DFT results

formula; system; theory; remark; result
a-InGaZnO4 (low density, 5.24 g/cc); "O atom (bonded to 2 In and 1 Zn; 2.90 Å from the defect) at an O vacancy holding one H (charge +1; as H on metal; the missing O was bonded to 1 In, 2 Ga and 1 Zn; nearest metals Ga at 2.0 Å, Ga at 2.0 Å, Zn at 2.1 Å, In at 2.4 Å and Zn at 3.7 Å)"; r²SCAN; "not checked against measurements; a learned potential made the glass; the structure isn't a minimum in HSE06; without the cell's charged background, about 0.2 eV higher per unit of positive charge; with the core hole its sign may differ"; "initial-state O 1s binding energy relative to the average for oxygen in the defect-free film -0.21 eV; change in the atom's initial-state O 1s binding energy on introducing the defect 0.05 eV"
V_O in a-In-Zn-O (In:Zn = 1:3); 153-atom supercell, sample 1; DD-PBE0; "a learned potential made the glass; not checked against measurements"; depth of the thermodynamic transition level ε(+2/0) below the CBM, using the most stable site for each charge 0.10 eV
aqueous conversion of [In(C4H4O6)(H2O)4]⁺ (octahedral, singlet, ligand bound by 1 alcohol O and 1 carboxyl O, protonated at alcohol O and carboxyl O) to [In(C4H4O6)(H2O)3]⁺ (octahedral, singlet, ligand bound by 1 alcohol OH and 2 carboxyl O, protonated at alcohol O and coordinated alcohol O); "balanced by liquid water; ligand, in any protonation state: L-tartrate"; ωB97M-V/SMD//B3LYP-D4 with no outer waters; not checked against measurements; ΔG°(25 °C) -5.8 kJ/mol
amorphous Si3N4 with 4.3×10¹⁴ cm⁻² NH2 and 4.3×10¹⁴ cm⁻² NH; "reaction [C2H3O2]* + Hf(NO3)4 → NO3* + [C2H3O2]Hf(NO3)3 at a full inhibitor layer of acetic acid (bound by AcOH + NH2* → C2H3O2* + NH3; 4.3 per nm²), 1.16 nm² supercell, gas pressure 10 Pa"; transition-state theory on ωB97M-V//r2SCAN+rVV10; "not checked against measurements; from a constrained structure, not a true saddle; its edge-sharing tetrahedra may be unusually reactive; one patch of a glass that a learned potential made; the slab has a lower form; with estimated vibrations"; log k (base 10, k in s⁻¹) for the surface reaction from the adsorbed state at 250 °C -12.3